Calculated properties

crystal & space group & method & heat of formation [eV per atom] \\
\hline
La$_3$Ir$_2$Sn$_7$ & Cmmm & r2SCAN & -0.71 \\
CsTlGeS$_3$ & P$\bar{1}$ & r²SCAN+rVV10 & -0.84 \\
SrYGa & Cmcm & r2SCAN & -0.43 \\
La8CoRhPt2 & P2/m & r2SCAN & -0.55 \\
CaP$_4$O$_{11}$ & Cmce & r2SCAN & -2.48 \\
CsZnUTe$_3$ & Cmcm & r²SCAN+rVV10 & -1.03 \\
C$_{10}$H$_{13}$ClN$_4$O$_5$S$_2$ & P$\bar{1}$ & r²SCAN+rVV10 & -0.33 \\
K$_5$SiP$_3$ & Pnma & r²SCAN+rVV10 & -0.56 \\
Hf$_4$ZnGa$_{10}$Al & P4mm & r2SCAN & -0.40 \\
Na$_2$Sn(CO$_3$)(SO$_4$) & P2$_1$/m & r2SCAN & -1.70 \\
Zn$_3$GaAl$_{12}$ & P4/mmm & r2SCAN & 0.04 \\
Sr$_2$GaTaO$_6$ & Fm$\bar{3}$m & r2SCAN & -3.05 \\